First-principles data

Formula	Space group	Theory	Result
monoclinic Na₂CdS₂	P2/m	HSE06	theoretical min. direct gap 2.52 eV
SrGe(BO3)2	R-3	PBE0	theoretical min. direct gap 7.63 eV; mass density 4.26 g/cm3
MnUO4	Imma	r²SCAN+U	theoretical min. direct gap 0.77 eV
monoclinic TlCuHfTe₃	P2₁/m	HSE06	theoretical min. direct gap 0.74 eV
triclinic NiVO₃	P1̄	r²SCAN	theoretical min. direct gap 0.63 eV
cubic Sr₂AgSb	Fm3̄m	HSE06	theoretical min. direct gap 0.39 eV
hexagonal Bi₂Ge₂Te₅	-	HSE06	theoretical min. direct gap 1.03 eV
Hg2S2O6	R-3	HSE06	theoretical min. direct gap 3.39 eV